DFT results

## alpha-quartz SiO2 (space group P3221, #154), Va(O)-C(Si) associate, net spin moment: 0 μB for charge -2, 1 μB for charge -3, metastable defect configuration for charge -2
HISS results
remark: it has rearranged away from the named sites; an unsure charge correction; one vibration describes it poorly; from an extrapolated curve; such barriers missed their lab check, and real ones can be far lower
Marcus capture barrier (electron capture at charge -2): 0.62 eV

## adsorbed HCO on Mo(110) with preadsorbed Br at 6.2 atoms/nm², surface cell area 1.12 nm²
rev-vdW-DF2 results
remark: this method missed its lab check on clean surfaces
formation energy (against CH4(g), H2O(g) and H2(g)): 0.56 eV
change in adsorption energy from the clean surface (positive if weaker): 0.37 eV

## unsupported w-ZnO(11-20) film (P6_3mc, 10 cation layers), exchange of one O for 2 Cl on both faces, 1 per face per 29 Å² cell
LDA on r²SCAN+rVV10 geometries results
remark: not checked against measurements
surface energy (mean of both faces, relative to the crystal and free HCl and H2O at 0 K): 0.08 J/m²
energy relative to the bulk wurtzite (P63mc) phase and free HCl and H2O at 0 K: 14.3 meV per cation
energy change from the bare film (per O replaced by 2 Cl, taking up HCl and giving off H2O, negative if favorable): -2.071 eV
magnitude of the difference between its faces' vacuum levels: 0.01 eV

## clean monoclinic HfO2(001) surface, O atom (in C5HF6O2; bonded to C, and to 2 Hf of the surface) of reacted hexafluoroacetylacetone (enol) (split into C5HF6O2 (on Hf and O) and H (on O)), surface coverage 0.95 nm⁻²
r²SCAN on r²SCAN+rVV10 geometries results
remark: the surface is metastable, as it has a lower form; other products may be lower
Bader charge of O (ground state): -1.26 e
Bader charge of O (with the core hole, counting its charge): -0.74 e
adsorbate's gain of Bader electrons with the core hole (which overstates the charge transfer): 0.31

## substitutional chlorine impurity (Cl_O) in amorphous In-Ga-Zn-O of composition In:Ga:Zn = 4:2:3, site mean
HSE06 results
remark: a learned potential made the glass; not checked against measurements; some of the neutral vacancies are shallow in r2SCAN, and may ionise in a larger cell
Fermi level, counted upwards from the conduction band minimum, at which the ion takes two electrons and parts into a neutral O vacancy and a distant ion (charge +1): 0.53 eV

## θ-Al2O3 (space group C2/m, #12), Va(Al)-N(O) associate, charge -2, spin 1, on the Al site with 4 O at a mean 1.77 Å and the O site with 3 Al at a mean 1.83 Å, about Cs symmetry, nucleus: Al with 6 O at 1.81 to 2.08 Å, part of the defect, 6.33 Å from the atom with the most spin
PBEsol on HSE06 geometries results
remark: the isotropic part lacks core polarization
isotropic ²⁷Al hyperfine coupling a: -0.01 MHz
axial ²⁷Al hyperfine coupling b (A∥ = a + 2b): 0.07 MHz

## glassy CaMgSi2O6, reaction Si-O + NH3 → Si-NH2 + H-O of one molecule with one Si-O bond, local environment of one typical 1.68 Å bond: 4 O around the attacked Si, 2 Si and 1 Ca around the leaving O, whose remaining bonds make 89° and 124° with that bond
r²SCAN on r²SCAN+rVV10 geometries results
remark: not checked against measurements; a learned potential made the glass; other bonds change too; the search is unsure in glasses with a metal; includes a lasting rearrangement of the glass
energy of the molecule beside the bond before it reacts (relative to the free gas and the empty glass): 1.74 eV

## aqueous In–As oxidation reaction between H2O2 and the In(OH)2(H2O)–AsH2 molecular cluster model of InAs, 3 more waters included explicitly, 1 mol dm⁻³ etchant, oxidation proceeds stepwise
ωB97M-V/C-PCM//B3LYP-D4 results
remark: this method missed its lab check; probably too high, as this functional overestimates saddles with a long O-O bond; includes the metal's uptake of water; the metal may hold too few waters
Gibbs energy of the first transition state relative to the separated reactants (As-O forms, O-O breaks and 2 H transfers, 25 °C): 101.9 kJ/mol

## interstitial oxygen in amorphous indium gallium zinc oxide (In:Ga:Zn = 1:3:2), at a site where it rests at charge 0 as a peroxide ion, with O bonded to Ga at 1.94 Å, Ga at 2.12 Å, and O bonded to Zn at 2.02 Å, Ga at 2.16 Å, Zn at 2.19 Å, Fermi level at the conduction band minimum, against ½O2
DD-PBE0 results
remark: a learned potential made the glass; not checked against measurements, and a related check on crystals missed; one site in one model
formation energy (charge 0): 0.98 eV
formation energy (charge -2): -3.42 eV

## HfZrO4 (space group Pc, #7), H(i)-W(Hf) associate, net spin moment: 1 μB for charge +2, 2 μB for charge +1, metastable defect configuration for charge +1
HSE06 results
remark: the pair isn't bound at some charges; the host also self-traps holes; such barriers missed their lab check, and real ones can be far lower
Marcus capture barrier (hole capture at charge +1): 1.50 eV

## Si nitride Si-N bond cleavage by HF2⁻ (Si(NH2)2(OH)-NHSiH3 cluster, aqueous phase), 6 additional explicit water molecules, 1 M etchant, associative mechanism
ωB97M-V/SMD//B3LYP-D4 results
remark: this method missed its lab check; probably overstates the barrier, as another protonated group would leave first; a lower path may exist; ωB97M-V's Si-N barriers are far below those from measured etch rates
gas-phase electronic part of the Gibbs energy barrier at 25 °C: 111.4 kJ/mol
continuum solvation part of the Gibbs energy barrier at 25 °C: -28.4 kJ/mol
zero-point part of the Gibbs energy barrier at 25 °C: -15.5 kJ/mol
thermal enthalpy part of the Gibbs energy barrier at 25 °C: -3.7 kJ/mol
entropic (-TΔS) part of the Gibbs energy barrier at 25 °C: 7.4 kJ/mol

## amorphous InGaO_x (In/Ga = 1/2), In atom (with a share of the trapped electrons; neighbours O at 2.11, 2.32, 2.35, 2.39 and 2.44 Å; nearest metal In at 2.86 Å; 2.84 Å from the defect) at interstitial H (charge -1; as a hydroxyl; nearest metals Ga at 2.5 Å, Ga at 2.5 Å, Ga at 2.5 Å, Ga at 2.6 Å and In at 2.8 Å)
HSE06 ΔSCF on r²SCAN geometries results
remark: not checked against measurements; a learned potential made the glass; metals trap two of the electrons, and in HSE06 such forms are almost never as stable as charge +1; includes a lasting rearrangement of the glass; without the cell's charged background, about 0.2 eV higher per unit of positive charge
core-level In 3d binding-energy shift (relative to its element's mean in the defect-free film): -0.26 eV

## clean Si(111)-(2×2) adatom surface, band of the wag of PH2 bonded to Si (one mode per cell) at the reacting site after the step PH3(g) → PH2* + H* (at an adatom and the nearest rest atom (bare Si and bare Si)), cell area 1.5 nm²
PBEsol results
remark: not checked against measurements; the product may have lower forms
infrared intensity (per cell, field normal to the surface): 0.0 km/mol

## amorphous In-Ga-Zn oxide (In:Ga:Zn = 10:1:1), H atom (neighbours Ga at 1.62 Å (which has 4 O), In at 2.17 Å (5 O); nearest O at 2.62 and 2.71 Å) at an O vacancy holding two H (charge 0; as two H on metals; the missing O was bonded to 3 In and 1 Ga; nearest metals Ga at 1.8 Å, In at 2.3 Å, In at 2.4 Å, In at 2.5 Å and In at 3.6 Å)
HSE06 on r²SCAN geometries results
remark: such values missed their lab check, which had only other elements; a learned potential made the glass; includes a lasting rearrangement of the glass
quadrupole coupling C_Q of ²H: 0.072 MHz
field-gradient asymmetry η: 0.10

## 4H-SiC, Rh(i) center, 4H polytype, charge +1, spin 1, about C3v symmetry, nucleus: C with 4 Si at 1.87 to 1.99 Å and 1 Rh at 2.32 Å, 2.32 Å from the atom with the most spin, mean of 3 alike
r²SCAN on HSE06 geometries results
remark: the ground state is unsure; in a test radical the isotropic part was over 25% off the all-electron value
isotropic ¹³C hyperfine coupling a: 29.8 MHz
axial ¹³C hyperfine coupling b (A∥ = a + 2b): 4.88 MHz

## step CH3OH* → CH3O* + H* on TMM-precovered Ru(10-15) (2.2 TMM/nm²), 1.35 nm² cell, tmm: trimethylenemethane
harmonic transition-state theory on RPBE//rev-vdW-DF2 results
remark: the layer rearranges into a lower form than its reference; the layer has a lower arrangement that the search missed; counts from the reactant's rearranged layer; the top may be too high, as its layer is in a higher form than the reactant's; the search may have missed a lower arrangement of the layer
log10 of the forward rate constant in s⁻¹ (200 °C): 11.1
log10 of the forward rate constant in s⁻¹ (300 °C): 11.4
log10 of the forward rate constant in s⁻¹ (400 °C): 11.7
log10 of the backward rate constant in s⁻¹ (300 °C, per site at unit coverages): 4.2

## amorphous InGaO_x (In/Ga = 2/1), In atom (bonded to 6 O; 3.81 Å from the defect) at interstitial H (charge -1; as a hydroxyl; nearest metals Ga at 2.5 Å, In at 2.6 Å, In at 2.7 Å, Ga at 2.8 Å and In at 3.5 Å)
LAK on r²SCAN geometries results
remark: such values missed their lab check, which had only other elements; a learned potential made the glass; it may ionize in a larger cell; metals trap two of the electrons, and in HSE06 such forms are almost never as stable as charge +1
quadrupole coupling C_Q of ¹¹⁵In: -196 MHz

## amorphous GaZnO_x (Ga/Zn = 5/1), O atom (bonded to 3 Ga and 1 Zn; 2.90 Å from the defect) at an O vacancy holding two H (charge +2; as one H on metal and a hydroxyl; the missing O was bonded to 3 Ga; nearest metals Ga at 1.9 Å, Ga at 2.0 Å, Ga at 2.1 Å, Zn at 3.0 Å and Ga at 3.1 Å)
LAK on r²SCAN geometries results
remark: such values missed their lab check; a learned potential made the glass
quadrupole coupling C_Q of ¹⁷O: 4.56 MHz

## nonpolar layered hexagonal Al0.67Sc0.33N with its layers held flat and hafnium substituting for 8.33% of the cations and carbon for 8.33% of the anions, fully relaxed, single Al28Sc16Hf4C4N44 SQS
HSE06 on r²SCAN+rVV10 geometries results
remark: this method missed its lab check
calculated band gap (counting any defect levels): 1.67 eV

## gaseous WOCl4(thf), name: tetrachlorooxo(tetrahydrofuran)tungsten
ωB97M-V without VV10//ωB97X-D3(BJ) results
remark: not checked against measurements
mean static electronic polarizability: 23.0 Å³

## HfO2 in the tetragonal P42/nmc structure with Er replacing 6.25% of the cations, charge-balanced by vacancies on 1.56% of the O sites, Hf30Er2O63 SQS supercell, one configuration, matched to the polar phase's (001) plane at -2% biaxial strain, own lowest-energy orientation
HSE06 on r²SCAN+rVV10 geometries results
remark: the same calculation in r2SCAN+rVV10 missed its lab check
energy relative to the polar Pca21 film: 28.3 meV per formula unit

## amorphous Mo2C with one added Nb atom, inserted into the largest voids, then relaxed, average over sites
r2SCAN results
remark: a learned potential made the glass
Bader charge of Nb (at rest): 1.15 e
Bader volume of Nb (at rest): 13.4 Å³
magnetic moment of Nb (at rest): 0 μB
distance from Nb to its nearest atom (at rest): 2.21 Å

## CH3CH2I* → CH2CH2I* + H* on Rh(111) already carrying 3.0 × 10¹⁴ CH2CHCH2/cm², surface cell area 1.01 nm²
RPBE//rev-vdW-DF2 results
remark: any barrier to entering the layer is left out
energy of the transition state relative to the gas-phase reactant: 1.96 eV

## amorphous In-Ga oxide (In:Ga = 3:1), O atom (bonded to 3 In; 2.81 Å from the defect) at interstitial H (charge +1; as a hydroxyl; nearest metals Ga at 2.4 Å, In at 2.6 Å, In at 2.7 Å, In at 2.9 Å and In at 3.1 Å)
r2SCAN results
remark: such values missed their lab check; a learned potential made the glass
quadrupole coupling C_Q of ¹⁷O: 4.85 MHz
field-gradient asymmetry η: 0.59

## As vacancy close to the In0.5Ga0.5As(110)/Al2O3 interface, interface 2 (Al2O3 at the lower (110) face of In0.5Ga0.5As), 9.1 Å into In0.5Ga0.5As, bonded to 2 Ga + 2 In
HSE06 results
remark: one site in one model; one charge is only metastable; this method missed its lab check; includes rebonding
vertical level above valence band of In0.5Ga0.5As (charge +2 to +1): 0.20 eV
relaxation energy after the vertical transition (charge +2 to +1): 0.74 eV
mass-weighted displacement ΔQ between the charge states (+2/+1): 9.0 amu^½ Å

## polar orthorhombic (Pca21) Hf0.75Zr0.25O2 with Mg on 6.25% of the cation sites and compensating vacancies on 3.12% of the O sites, no applied stress, random alloy modelled by one Hf23Zr7Mg2O62 SQS, single-domain, axis convention: 1 the longest axis, 3 parallel to P on the fluorite-referenced branch
HSE06 results
remark: not checked against measurements
piezoelectric constant e33: -0.75 C/m²
piezoelectric constant e31: -1.08 C/m²
piezoelectric constant e32: -1.06 C/m²
piezoelectric constant e15: -0.08 C/m²
piezoelectric constant e24: 0.55 C/m²

## in-diffusion of Cl at Ni-terminated δ-Ni2Si(100), axes b < a < c, 1.9 Cl atoms/nm², from its most stable site on the surface to that 2.15 to 4.3 Å deep
RPBE + harmonic transition-state theory on rescaled rev-vdW-DF2 geometries and vibrations results
remark: not checked against measurements; a whole plane shifted sideways, so it may depend on the slab's size; the saddle leads to a state with a displaced host atom
log10 of the rate constant in s⁻¹ (200 °C): -66.3
log10 of the rate constant in s⁻¹ (300 °C): -52.6
log10 of the rate constant in s⁻¹ (400 °C): -42.9

## adatom of N on free-standing monolayer ZrNCl (β)
rev-vdW-DF2 results
remark: the same atoms are lower as another defect; not checked against measurements
binding energy of the free neutral atom to the sheet (positive if bound): 0.33 eV

## amorphous indium gallium zinc oxide with an atomic ratio of In:Ga:Zn = 1:2:1, O atom (bonded to 1 Ga and 2 Zn; 1.81 Å from the defect) at interstitial H (charge +1; as a hydroxyl; nearest metals Zn at 2.4 Å, Ga at 2.5 Å, In at 2.7 Å, Zn at 2.8 Å and Zn at 2.9 Å)
r2SCAN results
remark: such values missed their lab check; a learned potential made the glass; the sign means little, as η is near 1
quadrupole coupling C_Q of ¹⁷O: 2.86 MHz
field-gradient asymmetry η: 0.93

## 2H-MoS2, W(Mo)-N(S) associate, 2H phase, experimental lattice parameters, 0 charge state, Cs symmetry
PBEsol results
bond length N-W (at the defect): 1.990 Å

## ZnTe:Cl (F-43m, [Cl] = 1.1×10²¹ cm⁻³, 6.25% of the Te sublattice), periodic impurity array (q = 0), undoped r2SCAN+rVV10 latt. params., w/o SOC
TASK on r²SCAN geometries results
remark: not checked against measurements
shift of the valence band edge on doping (aligned at the host's cores): -0.144 eV
spectral weight kept by the valence band edge: 91 %
share of the valence band edge on Cl: 0.8 %
shift of the conduction band edge on doping (aligned at the host's cores): -0.402 eV
spectral weight kept by the conduction band edge: 83 %
share of the conduction band edge on Cl: 4.1 %

## bixbyite In2O3 (space group Ia-3), Ti on In's site next to a vacancy of In, on the In site with 6 O neighbours at a mean 2.18 Å and the In site with 6 O neighbours at a mean 2.19 Å, net spin 1 μB at charge -1 and 0 μB at charge -2, in a metastable form at charge -1
r²SCAN + one-dimensional multiphonon theory with HSE06 coupling results
remark: one charge is never the lowest (negative U); the host also self-traps holes; from an extrapolated curve; near or past the s-wave limit, so it only shows fast capture; such values missed their lab check badly, and real capture can be far faster
direct multiphonon capture cross-section at 300 K (hole capture at charge -2): 1.7e-14 cm²